SiH3SiH2SiH2* on CsCl-structured RuSi(110), Ru/Si-terminated, precovered with 12.3 F nm⁻², cell cross-section 0.97 nm^2; rev-vdW-DF2 (remark: the surface itself rearranges; the layer rearranges into a lower form than its reference; an adsorbate has partly split; an adsorbed state may be short-lived; the layer has a lower arrangement that the search missed; may include a further rebuilding of the surface); shortest Si–Ru bond length between adsorbate and surface 2.37 angstrom; minimum Si-Si bond length between adsorbate and surface 2.70 angstrom; shortest H–Ru bond length between adsorbate and surface 1.66 angstrom; shortest H–Si bond length between adsorbate and surface 1.85 angstrom; length of the longest Si-H bond within the adsorbed species 1.88 angstrom; maximum Si-Si bond length within the adsorbate 2.90 angstrom